First-principles data

According to DFT (r2SCAN), tetragonal LaLu2Y2S5 (I4/mmm, no. 139) has an elastic shear modulus of 45 GPa.